Computed values

Calculations on Bi34Ir3Br37 [P1] with r²SCAN+rVV10 yield a formation enthalpy of -0.52 eV/atom. Calculations on SnMn4Ti5 [P4/mmm, tetragonal] with r2SCAN meta-GGA yield a formation enthalpy of -0.13 eV/atom. With r²SCAN+rVV10, we obtain for Pb2TlBr5 [I4/mcm, tetragonal] a formation enthalpy of -1.05 eV/atom. With r2SCAN meta-GGA, we obtain for V2CrNi9 [P4/mmm] a formation enthalpy of -0.12 eV/atom. Calculations on Pd2RhMg4 [Cmmm, orthorhombic] with r2SCAN meta-GGA yield a formation enthalpy of -0.53 eV/atom. Calculations on YAsTe [Pnma, orthorhombic] with r²SCAN+rVV10 yield a formation enthalpy of -1.39 eV/atom. Calculations on Sn2Ni4MgY [R-3m, rhombohedral] with r2SCAN meta-GGA yield a formation enthalpy of -0.32 eV/atom. Calculations on orthorhombic Cu8SiSe6 with r2SCAN meta-GGA yield a formation enthalpy of -0.18 eV/atom. With r²SCAN+rVV10, we obtain for LaCaN [P3m1, trigonal] a formation enthalpy of -0.96 eV/atom. With r2SCAN meta-GGA, we obtain for ScZr2Ni3 [P4/mmm] a formation enthalpy of -0.37 eV/atom. With r2SCAN meta-GGA, we obtain for CaLaPd2 [Fm-3m] a formation enthalpy of -0.74 eV/atom. Calculations on Rb2(O2)Br [C2/m] with r²SCAN+rVV10 yield a formation enthalpy of -1.36 eV/atom.